DFT results

Formula  Symmetry  Case  Theory  Remark  Result
reaction Ti(N(CH3)2)2(NH3)Cl* → Ti(N(CH3)2)2Cl* + NH3* on N/Ti-terminated TiN(100)  -  -  r²SCAN+rVV10//rev-vdW-DF2  the same calculation in rev-vdW-DF2 missed its lab check; no saddle was found on the path  ΔE_max of the proposed path vs. adsorbed reactant 0.44 eV
Zn(CH2N5)(H2O)5+ = Zn(CH2N5)(OH)(H2O)2 + 2 H2O + H+ (aqueous)  -  ligand, in any protonation state: 5-aminotetrazolate  ωB97M-V/C-PCM//B3LYP-D4 with no outer waters and a literature proton hydration energy  the same calculation in ωB97M-V/SMD missed its lab check  acidity constant pK_a at 25 °C 7.3
the reaction Al(CH3)3* → Al(CH3)2* + CH3* on Al-terminated θ-CuAl2(001) precovered with 8.2 Cl per nm²  -  1.46 nm² cell  harmonic transition-state theory on rev-vdW-DF2  this method missed its lab check on clean surfaces' barriers; the surface itself rearranges; the layer rearranges into a higher form than its reference, and a lower one may exist; may be too fast, as any rise to the separated fragments isn't counted  log₁₀ of the forward rate constant kf (s⁻¹) at 200 °C 6.5; log₁₀ of the forward rate constant kf (s⁻¹) at 300 °C 7.7; log₁₀ of the forward rate constant kf (s⁻¹) at 400 °C 8.6
the gas-phase dissociative electron attachment e⁻ + CaH2 → CaH + H⁻  -  -  CCSD(T)//ωB97X-D3(BJ)  not checked against measurements  Eth (thermochemical, 0 K) 1.88 eV
hcp Ru  P6_3/mmc, No. 194  r2SCAN-relaxed structure  LAK  -  ρ₀λ product along a (constant mean free path approximation) 5.14 ×10⁻¹⁶ Ω m²; resistivity–mean free path product for transport along c, constant-λ approximation 3.78 ×10⁻¹⁶ Ω m²; ρ0λ from the directionally averaged conductivity in the constant-mean-free-path approximation 4.59 ×10⁻¹⁶ Ω m²
Th at the Σ3 (112)[1-10] symmetric tilt grain boundary in fcc Ir  -  one solute atom per 0.72 nm²  DFT-PBEsol  the same calculation in r2SCAN missed its lab check  solute segregation energy to the lowest-energy site from a substitutional site in bulk Ir (negative if bound) -1.85 eV
non-crystalline InGaZnO4 formed by cooling at 270 kelvin per picosecond  -  O atom (bonded to 2 In and 1 Ga at 1.86 to 2.14 Å), defect-free, melt-quenched sample 7  LAK on r²SCAN geometries  such values missed their lab check; a learned potential made the glass  oxygen-17 quadrupolar coupling C_Q 4.80 MHz
bond scission of adsorbed MoOBr that gives MoBr* and O* on molybdenum (111)  -  -  rev-vdW-DF2  this method missed its lab check  intrinsic activation energy of the surface step, from the adsorbed reactant 0.76 eV
hydroxylated monoclinic HfO2(-111), with 2.3 terminal OH and 2.3 bridging OH per nm²  -  N atom (bonded to 2 C, and to Hf of the surface) of intact adsorbed pyridine, coverage 0.76 per nm²  r²SCAN ΔSCF on r²SCAN+rVV10 geometries  not checked against measurements  core-level N 1s binding-energy shift (relative to N bonded to 2 C in gaseous pyridine) 0.55 eV; initial-state part of the N 1s shift (relative to N bonded to 2 C in gaseous pyridine) 1.96 eV; final-state (screening) part of the N 1s shift (relative to N bonded to 2 C in gaseous pyridine) -1.41 eV
CoAs2  Pnnm, No. 58  DFT-r2SCAN optimised structure, c0 < a0 < b0  DFT-HSE06  -  areal ballistic conductance for transport normal to the (111) plane 0.409 ×10¹⁵ S/m²
an N vacancy in a stack of amorphous ZrO2 between TiN(001) electrodes  -  in the electrode's outer plane at interface 1, at a site bonded to 5 Ti, 8.6×10¹³ per cm²  LAK  one site in one model; the oxide holds a little charge at the Fermi level; only its sign was checked against measurements  electron Schottky barrier shift (positive if the effective work function rises) -0.03 eV
V_O near the Al2O3/Al0.25Ga0.75N(0001) interface  -  interface 1, Al0.25Ga0.75N (0001) (Ga face)/amorphous Al2O3, d = 3.6 Å into the Al2O3, site bonded to 3 Al atoms  DFT-r2SCAN  one site in one model; includes a wider rearrangement of the stack; not converged with the cell's size; a lower structure may be missing; the same calculation in HSE06 missed its lab check  disproportionation energy U_eff for 2 D^q → D^(q+1) + D^(q−1), q = +1 0.12 eV
bare (110)-oriented tungsten surface  -  ordered monolayer of the amine C8H19N (R-NH2 → RNH2*, R = octyl), surface density 3.54 molecules per nm², 1 in each cell  optB88-vdW on rev-vdW-DF2 geometries  not checked against measurements  monolayer formation energy per molecule from the uncoated substrate and the vapor (negative values favorable) -2.06 eV
Ta2N  P-31m, No. 162  vacancy-assisted Co migration, substituting for Ta, as a complex with a vacant Ta site  DFT-r2SCAN  not checked against measurements  Eb(solute–vacancy), with Eb > 0 for attraction 0.33 eV
columnar-ordered Y-substituted wurtzite AlN (Y on 8.33% of cation sites, filled columns parallel to the c axis)  -  Al44Y4N48 cell relaxed to zero stress, spatially uniform P reversal passing through the layered hexagonal configuration  HSE06 on r²SCAN+rVV10 geometries  -  calculated electronic band gap (at the transition state) 3.92 eV
non-crystalline TiO2 with 4.1 surface OH groups per square nanometer  -  reaction O-H* + MoO2Cl2 → O-MoO2Cl* + HCl, 1.46 nm² periodic slab, gas held at 10 Pa  transition-state theory on optB88-vdW//r²SCAN+rVV10  r2SCAN+rVV10 missed its lab check on sticking probabilities; a higher saddle may lie on the way; one patch of a glass that a learned potential made  log10 of the net rate per site in s⁻¹ at 150 °C, for this reaction in the absence of competing ones 4.3; log10 of the net rate per site in s⁻¹ at 250 °C, for this reaction in the absence of competing ones 4.2; log10 of the net rate per site in s⁻¹ at 350 °C, for this reaction in the absence of competing ones 4.2; log10 of the net rate per site in s⁻¹ at 450 °C, for this reaction in the absence of competing ones 4.0
clean (2 × 1) Si(001) surface  -  band of the P-H stretch of PH2 bonded to Si (2 modes per cell) at the reacting site after the step PH3(g) → PH2* + H* (at the two atoms of one dimer (bare Si and bare Si)), computational cell 2.4 nm² in area  rev-vdW-DF2  the product may have lower forms  intensity-weighted band center in the harmonic approximation 2263 1/cm
Si2Cl6 on Si0.5Ge0.5(100)-(2×1):Cl, one Cl on every dimer atom  -  molecularly adsorbed at 0.82 per nm²  rev-vdW-DF2//r²SCAN+rVV10  not checked against measurements; one random arrangement of the alloy  adsorption energy (negative if bound) -0.37 eV
Ca+V co-substituted rocksalt AlN (cation-site fractions: 16.7% Ca, 8.33% V)  -  zero stress, one Al36Ca8V4N48 special quasirandom structure (SQS)  r²SCAN+rVV10  -  volume per cation 18.82 Å³
bare bixbyite-type In2O3(111)  -  reaction InCl3(py)* + 3 H* (on O) → In vacancy holding 3 H + InCl3(py)(g) (py = pyridine) at a top In atom (originally bonded to 5 O), periodic surface cell, 1.78 nm² in area  rev-vdW-DF2//r²SCAN+rVV10  not checked against measurements; a state may be metastable; the last uptake includes an O atom's return to its site  E_des of the etch product 2.21 eV
Cl substituting for Cu at the coincidence interface of Al-terminated θ-CuAl2(001) with Ti(0001)  -  one solute atom per 1.08 nm², matched at 3:15 surface cells, rotated by 15°, Ti strained by 0.1% and -3.6%  DFT-r2SCAN  this method missed its lab check; an idealized interface, with no sites tried inside the Ti; the partner has distorted; the host has moments that may be an artifact; the interface was relaxed in a higher electronic state; the conductor would break within itself first  Rice-Wang strengthening energy per solute atom (positive = strengthening, negative = embrittling), solute remaining on the Ti surface -2.60 eV; ΔW_sep per unit area, solute staying with the Ti slab on separation -0.39 J/m^2
HF-induced splitting of the Si–N bond in a water-solvated silicon nitride cluster (Si(NH2)F2-NHSiH3)  -  associative pathway, 3 additional explicit waters, etchant concentration 1 mol/L  ωB97M-V/SMD//B3LYP-D4  this method missed its lab check  Gibbs free energy of the third intermediate (adduct) relative to the separated reactants at 25 °C -81.4 kJ/mol; fourth transition-state free energy with respect to infinitely separated reactants (silicon–nitrogen bond cleavage, 25 °C) -52.0 kJ/mol; ΔG(separated reactants → product complex) at 25 °C -73.0 kJ/mol
amorphous In-Ga-Zn oxide (In:Ga:Zn = 1:1:2)  -  O atom (of a hydroxyl; neighbours Zn at 2.10 Å (which has 4 O), In at 2.18 Å (6 O), In at 2.35 Å (5 O); H at 0.996 Å; 1.0 Å from the defect) at interstitial H (charge +1; as a hydroxyl; nearest metals Zn at 2.2 Å, Zn at 2.5 Å, In at 2.6 Å, In at 2.8 Å and In at 2.8 Å)  r²SCAN ΔSCF  a learned potential made the glass; without the cell's charged background, about 0.2 eV higher per unit of positive charge  oxygen 1s core-level binding energy minus its mean value in the film without defects 1.25 eV
4H-SiC  -  F–N defect pair (F_C–N_C), 4H polytype, charge +1, spin 1/2, on the hexagonal site of C and the quasi-cubic site of C, about C1 symmetry, nucleus: Si with 3 C at 1.86 to 1.90 Å, with the most spin  PBEsol on HSE06 geometries  this charge is never the stable one; the isotropic part lacks core polarization  isotropic part of the ²⁹Si hyperfine tensor -316 MHz; b(²⁹Si) (A∥ = a + 2b) -44.5 MHz
P-4m2 phase of Si3Ge with nitrogen substituted for 2.08% of its silicon atoms (7.5×10²⁰ dopants per cm³)  -  ordered alloy, periodic array of neutral dopants, site beside 4 Si, at the undoped r2SCAN lattice, site symmetry m, no spin-orbit coupling  DFT-r2SCAN  not checked against measurements  ΔEV on doping (host-core aligned) -0.044 eV; VBM spectral weight 87 %; N-projected weight of the valence-band edge 2.2 %; minority-spin VBM minus majority-spin VBM -0.031 eV; host-core-aligned shift of the conduction band minimum (CBM) with doping 0.023 eV; CBM spectral weight 95 %
gas-phase MoO2Cl2 + Al(C2H5)3 ligand-exchange product complex before dissociation into MoO2(C2H5)Cl and Al(C2H5)2Cl  -  S = 0  ωB97X-D3(BJ)  -  relative entropy at 298 K and 1 bar (vs. separated reactants) -195.4 J/(mol K); O–Al distance for the extra bond between the two reactants 1.89 Å; O-Al Mayer bond order (extra bond between the reactants) 0.58; Hirshfeld group charge Q of the atoms originating from the first reactant -0.06 e
GeS2 with an amorphous structure  -  reaction S-S + HF → S-F + H-S of one molecule with one S-S bond, at one 2.05 Å bond picked for a low transition state and as typical, with the attacked S bonded to 1 S and 1 Ge, and the leaving S to 1 S and 1 Ge at an angle of 100° to the bond  transition-state theory on r²SCAN+rVV10  not checked against measurements; a learned potential made the glass; other bonds change too; the highest of 2 saddles; a higher saddle may lie on the way; no tunnelling or back reaction  log10 prefactor (s⁻¹, incl. ZPE term, 25 °C) 13.1; lg k at 400 °C (rate constant k in s⁻¹, reactant molecule already beside the bond) -5.6; log10 of the reaction rate per bond in s⁻¹ at 400 °C, in equilibrium with the gas at 1 bar -9.1; log10 prefactor (s⁻¹, incl. ZPE term, 400 °C) 12.5; lg k at 900 °C (rate constant k in s⁻¹, reactant molecule already beside the bond) 1.9; log10 of the reaction rate per bond in s⁻¹ at 900 °C, in equilibrium with the gas at 1 bar -2.6
gaseous TeCl3  -  name: tellurium trichloride  binary-encounter-Bethe (BEB) theory on Hartree-Fock orbitals with an ωB97M-V threshold  not checked against measurements  Maxwellian electron-impact ionization rate coefficient at Te = 2 eV 2.9e-16 m³/s; Maxwellian electron-impact ionization rate coefficient at Te = 3 eV 2.6e-15 m³/s; Maxwellian electron-impact ionization rate coefficient at Te = 5 eV 1.8e-14 m³/s; Maxwellian electron-impact ionization rate coefficient at Te = 10 eV 9.7e-14 m³/s
non-crystalline sp² BN  -  reaction B-N + HF → B-F + H-N of one molecule with one B-N bond, one scissile bond of 1.48 Å selected for a low-lying transition state, with 3 N around the target B and 3 B around the leaving N, whose other bonds are at 102° and 143° to it  rev-vdW-DF2 on r²SCAN+rVV10 geometries  not checked against measurements; the glass is a bond-switching model  encounter complex energy relative to the infinitely separated molecule and glass -0.51 eV
SiHOC(CH3)(CHC(CH3)(O))* on Cu(111)  -  -  RPBE//rev-vdW-DF2  the same calculation in rev-vdW-DF2 missed its lab check  ΔEf [CH4(g)/H2O(g)/SiH4(g)/H2(g) reference] 6.73 eV
elementary step CH2* + O* → CH* + OH* on Pt(111)  -  -  RPBE//rev-vdW-DF2  -  activation energy Ea (reference: reactants adsorbed separately) 1.39 eV
SiFN(CH3)2(a) → SiN(CH3)2(a) + F(a) on the (110) face of CsCl-prototype RuSi terminated by both Ru and Si  -  -  rev-vdW-DF2  -  length of the breaking Si-F bond in the transition state 2.07 Å; ν_imag of the transition state (magnitude, slab frozen) 100 1/cm; Q_ads^TS (Bader, net) -0.08 e; ZPE correction to the forward barrier -0.05 eV